{"compound": "thermal ALD of RuAl on Al-terminated RuAl(100) from Ru(tmm)(CO)3, then AlCl3, then H2", "system": "doses: 10 Pa for 2 s then 100 Pa for 10 s then 100 Pa for 10 s, with 5 s purges, tmm: trimethylenemethane", "method": "a mean-field microkinetic model on optB88-vdW//rev-vdW-DF2 (worse than guessing on published processes)", "remark": "this model missed its lab check; growth from the precursor alone may be false; the model has no sink for the precursor's carbon, so any that stays limits growth; some by-products' volatility is assumed; no growth of RuAl, with solid C favoured; that may be false, as this functional puts deposition too far uphill", "net Al GPC at 100 °C [atoms/nm²]": 0.00, "net Ru GPC at 100 °C [atoms/nm²]": 0.00, "net Al GPC at 200 °C [atoms/nm²]": 0.00, "net Ru GPC at 200 °C [atoms/nm²]": 0.00}
{"compound": "thermal ALD of NiAl on Al/Ni-terminated NiAl(110) from Ni(acac)2, then Al(N(CH3)2)3, then H2", "system": "doses: 10 Pa for 2 s then 100 Pa for 10 s then 100 Pa for 10 s, with 5 s purges, acac: acetylacetonate", "method": "a mean-field microkinetic model on rev-vdW-DF2 (worse than guessing on published processes)", "remark": "this model missed its lab check; the model has no sink for the precursor's carbon, so any that stays limits growth; saturation is unsure, as dense layers rebuild the surface; no growth of NiAl, with solid Al2O3 favoured; that may be false, as this functional puts deposition too far uphill", "net Al GPC at 100 °C [atoms/nm²]": 0.00, "net Ni GPC at 100 °C [atoms/nm²]": 0.00}
{"compound": "thermal ALD, film: Al3Ti, starting surface: Al3Ti(110), Al-terminated, pulse sequence: TiF4, Al(C2H5)3", "system": "doses: 10 Pa for 2 s then 100 Pa for 10 s, with 5 s purges", "method": "a mean-field microkinetic model on RPBE//rev-vdW-DF2 (worse than guessing on published processes)", "remark": "this model missed its lab check; saturation is unsure, as dense layers rebuild the surface; no growth of Al3Ti; that may be false, as this functional puts deposition too far uphill; not yet steady", "net Al GPC at 100 °C [atoms/nm²]": 0.00, "net Ti GPC at 100 °C [atoms/nm²]": 0.00, "net Al GPC at 200 °C [atoms/nm²]": -0.090, "net Ti GPC at 200 °C [atoms/nm²]": -0.0073}
{"compound": "thermal ALD of TiAl on Al-terminated γ-TiAl(110) from TiCl4, then AlH3(N(CH3)3)", "system": "doses: 10 Pa for 2 s then 100 Pa for 10 s, with 5 s purges", "method": "a mean-field microkinetic model on optB88-vdW//rev-vdW-DF2 (worse than guessing on published processes)", "remark": "this model missed its lab check; some by-products' volatility is assumed; saturation is unsure, as dense layers rebuild the surface; the cycles deposit an excess of the co-reactant's metal; the amount may depend on the film's assumed reach; the co-reactant alone keeps depositing its own metal", "net Al GPC at 400 °C [atoms/nm²]": 2100, "net Ti GPC at 400 °C [atoms/nm²]": 0.00}
{"compound": "thermal ALD of CuAl2 on Al-terminated θ-CuAl2(001) from [Cu(Me-amd)]2, then Al(N(CH3)2)3, then H2", "system": "doses: 10 Pa for 2 s then 100 Pa for 10 s then 100 Pa for 10 s, with 5 s purges, Me-amd: N,N'-dimethylacetamidinate", "method": "a mean-field microkinetic model on optB88-vdW//rev-vdW-DF2 (worse than guessing on published processes)", "remark": "this model missed its lab check; growth from the precursor alone may be false; the precursor already loosens a ligand as it lands; the model has no sink for the precursor's carbon, so any that stays limits growth; saturation is unsure, as dense layers rebuild the surface; no growth of CuAl2, with solid C favoured; that may be false, as this functional puts deposition too far uphill; not yet steady", "net Al GPC at 100 °C [atoms/nm²]": 0.00, "net Cu GPC at 100 °C [atoms/nm²]": 0.0080}
{"compound": "thermal ALD of CoAl on Al/Co-terminated CoAl(110) from Co(acac)2, then Al(N(CH3)2)3, then H2", "system": "doses: 10 Pa for 2 s then 100 Pa for 10 s then 100 Pa for 10 s, with 5 s purges, acac: acetylacetonate", "method": "a mean-field microkinetic model on r2SCAN+rVV10//rev-vdW-DF2 (worse than guessing on published processes)", "remark": "this model missed its lab check; the model has no sink for the precursor's carbon, so any that stays limits growth; the precursor may be bound too weakly, as this method favours another spin; the slab's lower magnetic state isn't used; no growth of CoAl, with solid Al2O3 favoured; that may be false, as this functional puts deposition too far uphill", "net Al GPC at 100 °C [atoms/nm²]": 0.00, "net Co GPC at 100 °C [atoms/nm²]": 0.00}
{"compound": "thermal ALD of RhAl on Al/Rh-terminated RhAl(110) from RhF6, then Al(CH3)3, then H2", "system": "doses: 10 Pa for 2 s then 100 Pa for 10 s then 100 Pa for 10 s, with 5 s purges", "method": "a mean-field microkinetic model on r2SCAN+rVV10//rev-vdW-DF2 (worse than guessing on published processes)", "remark": "this model missed its lab check; saturation is unsure, as dense layers rebuild the surface; self-limited growth, off the film's composition; the outcome rests on a by-product's vapour pressure, which is very unsure", "net Al GPC at 200 °C [atoms/nm²]": 0.55, "net Rh GPC at 200 °C [atoms/nm²]": 3.3}
{"compound": "thermal ALD of Al3Ta on Al-terminated Al3Ta(110) from TaCp(CO)4, then Al(CH3)3, then H2", "system": "doses: 10 Pa for 2 s then 100 Pa for 10 s then 100 Pa for 10 s, with 5 s purges", "method": "a mean-field microkinetic model on optB88-vdW//rev-vdW-DF2 (worse than guessing on published processes)", "remark": "this model missed its lab check; the model has no sink for the precursor's carbon, so any that stays limits growth; the cycles deposit an excess of the co-reactant's metal, with solid Al4C3 favoured; the co-reactant alone keeps depositing its own metal", "net Al GPC at 400 °C [atoms/nm²]": 2.7, "net Ta GPC at 400 °C [atoms/nm²]": 0.00}
{"compound": "thermal ALD of IrAl on Al/Ir-terminated IrAl(110) from Ir(acac)(CO)2, then Al(CH3CH(CH2)CH3)3", "system": "doses: 10 Pa for 2 s then 100 Pa for 10 s, with 5 s purges, acac: acetylacetonate", "method": "a mean-field microkinetic model on r2SCAN+rVV10//rev-vdW-DF2 (worse than guessing on published processes)", "remark": "this model missed its lab check; growth from the precursor alone may be false; the model has no sink for the precursor's carbon, so any that stays limits growth; no growth of IrAl, with solid Al2O3 favoured; that may be false, as this functional puts deposition too far uphill; not yet steady", "net Al GPC at 300 °C [atoms/nm²]": 0.011, "net Ir GPC at 300 °C [atoms/nm²]": 0.00}
{"compound": "thermal ALD of Al3Sc on Al/Sc-terminated Al3Sc(111) from Sc(Me-amd)3, then Al(C2H5)3", "system": "doses: 10 Pa for 2 s then 100 Pa for 10 s, with 5 s purges, Me-amd: N,N'-dimethylacetamidinate", "method": "a mean-field microkinetic model on r2SCAN+rVV10//rev-vdW-DF2 (worse than guessing on published processes)", "remark": "this model missed its lab check; the precursor already loosens a ligand as it lands; the model has no sink for the precursor's carbon, so any that stays limits growth; no growth of Al3Sc, with solid ScN favoured; that may be false, as this functional puts deposition too far uphill", "net Al GPC at 100 °C [atoms/nm²]": 0.00, "net Sc GPC at 100 °C [atoms/nm²]": 0.00}